- non-crystalline Sb41Te31Se23S5: r2SCAN+rVV10 (remark: a learned potential made the glass) mass density (ρ) 5.464 g/cm^3, elastic modulus (E) 18.2 GPa, average atomic coordination 2.61, mean bond length ⟨d⟩ 2.767 Å, formation energy E_f -0.0911 eV atom⁻¹
- amorphous W58Co27Ta15: r²SCAN (remark: a learned potential made the glass) mass density (ρ) 16.53 g/cm^3, average atomic coordination 12.7, mean bond length ⟨d⟩ 2.798 Å, formation energy E_f 0.274 eV atom⁻¹
- amorphous Ca66Ti20Mo8W6: r²SCAN (remark: a learned potential made the glass) mass density (ρ) 2.668 g/cm^3, average atomic coordination 12.1, mean bond length ⟨d⟩ 3.580 Å, formation energy E_f 0.256 eV atom⁻¹
- non-crystalline C65B26N9 (ρ = 3.010 g/cm³): r2SCAN with HSE06's shift (remark: a learned potential made the glass; this method failed a lab check: refractive index) index of refraction (n) for 633 nm light 2.969